{"compound": "monoclinic Zr2CoGa", "space_group": "P21/m, No. 11", "method": "HSE06", "density of states within about 0.2 eV of the Fermi level [states/eV per atom]": 0.486}
{"compound": "orthorhombic Zr2TiIr2In3 (0 1 0)", "space_group": "Amm2, No. 38", "system": "12.9 Å film", "method": "LDA", "density of states within about 0.2 eV of the Fermi level [states/eV per atom]": 0.606}
{"compound": "tetragonal TiNbWAl (1 1 0)", "space_group": "P4mm, No. 99", "system": "11.5 Å film", "method": "HSE06", "density of states within about 0.2 eV of the Fermi level [states/eV per atom]": 0.479}
{"compound": "tetragonal Hf2RuZn", "space_group": "P4/mmm, No. 123", "method": "HSEsol", "density of states within about 0.2 eV of the Fermi level [states/eV per atom]": 0.178}
{"compound": "La3Ni3Ge2", "space_group": "Cmcm", "system": "(001) surface, 7.9 Å film", "method": "r²SCAN+rVV10", "density of states within about 0.2 eV of the Fermi level [states/eV per atom]": 0.889}
{"compound": "tetragonal Ti3Fe2Ga (1 1 0)", "space_group": "P4/mmm, No. 123", "system": "8.2 Å film", "method": "r2SCAN", "density of states within about 0.2 eV of the Fermi level [states/eV per atom]": 0.593}
{"compound": "Ti2RhSi2", "space_group": "P4/mbm", "method": "PBEsol", "density of states within about 0.2 eV of the Fermi level [states/eV per atom]": 0.567, "shear modulus (Hill average) [GPa]": 118.7, "Young's modulus (Hill average) [GPa]": 292.8, "elastic constant C11 [GPa]": 351.6, "elastic constant C12 [GPa]": 132.5, "elastic constant C13 [GPa]": 109.8}
{"compound": "LaAuGaAl2", "system": "(100) film, about 9 Å thick ({100} on the underlying tetragonal axes)", "method": "BEEF-vdW", "density of states within about 0.2 eV of the Fermi level [states/eV per atom]": 0.626}
{"compound": "La2PtSn2", "space_group": "C2/m", "system": "(010) surface, 7.0 Å film", "method": "PBEsol", "density of states within about 0.2 eV of the Fermi level [states/eV per atom]": 0.837}
{"compound": "ZnSnBi2", "space_group": "I-42d", "system": "(110) surface, 9.1 Å film", "method": "SG4", "density of states within about 0.2 eV of the Fermi level [states/eV per atom]": 0.108}
{"compound": "PdNi3GeSi", "space_group": "P3m1", "system": "(11-20) surface, 7.9 Å film", "method": "AM05", "density of states within about 0.2 eV of the Fermi level [states/eV per atom]": 0.628}
{"compound": "tetragonal Pt3Cu4", "space_group": "I4/mmm, No. 139", "method": "r2SCAN", "density of states within about 0.2 eV of the Fermi level [states/eV per atom]": 0.547}